Computed values

With RPBE at r2SCAN's lattice, we obtain for Ge_Si-N_i in diamond cubic Si (charge state 0, Cs symmetry) (remark: further local modes may be missing) a mean N–Si distance over 3 neighbors of the defect N atom in a 64-site cell with one k-point of 1.762 Å. Calculations on N_C-S_C in 4H-SiC (P6_3mc, No. 186) (4H host, defect with charge +1 and Cs point-group symmetry) with HSE06 at r2SCAN's lattice yield a mean N–Si distance over 3 neighbors of the defect N atom in a 96-site cell with one k-point of 1.846 Å.